Simulation summary

ordered Hg$_{0.25}$Zn$_{0.75}$S$_{0.25}$Te$_{0.75}$ (P3m1, trigonal), (11$\bar{2}$0) slab, 4.2-Å-thick slab by HSE -> E$_{vac}$ − E$_{CBM}$ 2.94 eV
Ca2PdPtO6 (P312, trigonal) by LAK -> mean atomic volume 13.9 Å³ per atom
TiCuAl$_{2}$ (P1, triclinic), neutral Al vacancy (next to 9 Al and 3 Cu), 36-site supercell, all Δμ = 0 relative to the elemental phases by HSE (remark: doubtful: it includes the strain energy of another functional's geometry) -> ΔE$_{f}$ 1.40 eV
Ga$_{3}$PAsSb (P$\bar{4}$m2, tetragonal), As-site Se, 1 of 4 replaced by r²SCAN -> lattice parameter along the a axis 4.110 Å, lattice constant c 17.13 Å, avg. dopant–NN distance (4 neighbors) 2.567 Å, volume change per atom 1.385 %
Zn2PN3 (Cmc21), As substituting for P, 1 in 6 by PET-OMat-S (machine-learned potential) -> substitution energy 2.77 eV
SrAg$_{2}$S$_{2}$ (Fddd, orthorhombic), Sr-site K, 1 of 6 replaced by WC (remark: doubtful: it includes the strain energy of another functional's geometry) -> substitution energy 3.05 eV
MnRu3Ir2 (P2/m) by r²SCAN (remark: doubtful: it includes the strain energy of another functional's geometry) -> heat of formation -0.02 eV atom⁻¹
In$_{2}$AlTe$_{4}$ (I$\bar{4}$2m, tetragonal), In-site Ge, 1 of 8 replaced by AM05 -> electronic DOS in a window of about ±0.4 eV centered on the Fermi energy 0.249 states/eV per atom
α-cristobalite GeO$_{2}$, Ge-site Cd, with 12.5% cadmium by r2SCAN-L -> total spin magnetic moment of the cell 2 Bohr magnetons, maximum spin magnetic moment on a single atom 0.384 Bohr magnetons
TaSnSe$_{2}$ (P$\bar{6}$m2, hexagonal), (11$\bar{2}$0) slab, 6.8-Å-thick slab by HSE -> calculated bandgap 0.00 eV
Y3Ni2AuIn3 (P-62m) by r²SCAN -> heat of formation -0.63 eV atom⁻¹
AuRhGeS4 (Imma) by GGA-PBEsol -> m$_{e}$* 0.32 m_0
Sc$_{2}$SbTe (R$\bar{3}$m, rhombohedral), Sc-site Zr, 1 of 14 replaced by optB86b-vdW (remark: doubtful: it includes the strain energy of another functional's geometry) -> substitution energy 1.05 eV
Hf$_{2}$ZrNi$_{3}$Ga$_{3}$ (Amm2, orthorhombic) by r²SCAN -> heat of formation -0.69 eV atom⁻¹
rock-salt ZnO (Fm-3m), Ru substituting for Zn, 1 in 27 by SevenNet-0 (machine-learned potential) -> substitution energy 3.19 eV
ordered Cd$_{0.6}$Zn$_{0.4}$S$_{0.6}$Te$_{0.4}$ (I$\bar{4}$m2, tetragonal), (100) slab, 6.3-Å-thick slab by HSE -> average distance from each atom to its closest neighbor 2.481 Å, slab thickness between the outermost nuclei 4.893 Å, closest atom–atom distance 2.307 Å
BaPt$_{3}$As (Cmcm, orthorhombic), (110) slab, 10.9-Å-thick slab by r²SCAN -> average distance from each atom to its closest neighbor 2.553 Å, slab thickness between the outermost nuclei 8.900 Å, closest atom–atom distance 2.364 Å
TiVO$_{4}$ (Pmma, orthorhombic), (110) slab, 5.3-Å-thick slab by r²SCAN -> surface energy per unit area 1.03 J/m2
Sn3Ge3Si (Cm) by optB88-vdW -> electronic DOS in a window of about ±0.4 eV centered on the Fermi energy 0.088 states/eV per atom
VMnAl$_{2}$, thin (110)-oriented layer, thickness ≈ 12 Å by GGA-PBEsol -> magnetization M 0.15 μ_B/atom
Rb$_{2}$PBr$_{5}$, thin (100)-oriented layer, thickness ≈ 12 Å, indices referred to the ordered cell by LDA -> E$_{vac}$ − E$_{CBM}$ 3.66 eV
SrCa$_{2}$Zn$_{2}$ (I4/mmm, tetragonal), (100) slab, 7.4-Å-thick slab by TM -> workfunction 2.72 eV
GaSBr (Pmn2$_{1}$, orthorhombic), two-dimensional crystal, 3-layer slab by LDA -> energy of cleavage 0.27 J/m2
TaFe$_{4}$Au (F$\bar{4}$3m, cubic), neutral Au vacancy, 24-atom host supercell by optPBE-vdW -> electronic DOS in a window of about ±0.4 eV centered on the Fermi energy 0.964 states/eV per atom, spin polarisation near the Fermi level -20.70 %, total spin magnetic moment of the cell 25.64 Bohr magnetons, maximum spin magnetic moment on a single atom 1.891 Bohr magnetons